Computed values

r2SCAN+rVV10 gives Cd-for-W substitution in a freestanding 2H-phase WSe2 monolayer (remark: not checked against measurements) a ΔHf(q = 0) vs hcp Cd and bcc W of 4.47 eV.

r2SCAN+rVV10 gives P_S adjacent to V_S in the same S plane, free-standing 2H-WS2 single layer (remark: a lower bound, as the guest's own compounds aren't counted; not checked against measurements) an E_f (q = 0), W-rich, μ_P from black P of 2.57 eV and an E_f (q = 0), S-rich, μ_P from black P of 5.12 eV.

HSE06 predicts that Y-for-Mo substitution in a freestanding 2H-phase MoS2 monolayer (remark: a lower bound, as the guest's own compounds aren't counted; not checked against measurements) has an E_f(q = 0), Mo-rich, μ_Y = μ(hcp Y) of 1.39 eV and an E_f(q = 0), S-rich, μ_Y = μ(hcp Y) of -1.53 eV.